Simulation summary

[PBEsol] PtFe5 (C2/m), spins ferromagnetic: lattice parameter along the a axis = 9.159 angstrom, lattice parameter b = 2.862 angstrom, unit-cell edge length c = 5.788 angstrom, density = 10.94 g/cc, average nearest-neighbor distance = 2.451 angstrom, β angle of the conventional unit cell = 108.3 deg